Computed values

[HSEsol] Nb3Hg2AgO10 in P3m1, No. 156: calculated band gap = 1.58 eV
[r2SCAN meta-GGA] Be2BPN4 in I-42m: bulk modulus = 278 GPa
[r²SCAN+rVV10] TlSbSi2Se6 in P-1, No. 2: volume = 30.1 Å³/atom
[HSE06 hybrid DFT] AgCaSF in Pccm, No. 49: calculated band gap = 3.03 eV
[r2SCAN meta-GGA] Ni4YGe (10-10) in P6_222, No. 180 (remark: on the Y3Ni2Ge side of (10−10), N next to Ni and Y, H to Ni, at a higher saddle than the lowest, with the bond at 1.33 Å): transition-state energy for splitting NH3 in r2SCAN = -0.42 eV
[r2SCAN meta-GGA] Ta2S3 in P63/mmc: energy of formation = -1.07 eV/atom
[r2SCAN meta-GGA] NiHf2Si4SbTe in Cmmm, No. 65: energy of formation = -0.54 eV/atom
[r2SCAN meta-GGA] In3Ir3Ge4 in Im-3m, No. 229: energy of formation = -0.33 eV/atom
[r2SCAN meta-GGA] Zn2Si5O12 in P2: density = 3.02 g/cm³, energy above competing phases = 56 meV/atom, cohesive energy = 5.86 eV/atom
[r2SCAN meta-GGA] Zr(TeO3)2 in P41212 (remark: without LO-TO splitting): top optical phonon = 870 cm-1
[r2SCAN meta-GGA] W7Ti30N39 in P-31m, No. 162, rich: N: surface energy of the lowest termination of the easiest face at the N-rich limit = 1.66 J/m²
[HSE06 hybrid DFT] In2CdSiP4 in I-42m, No. 121: volume = 23.4 Å³/atom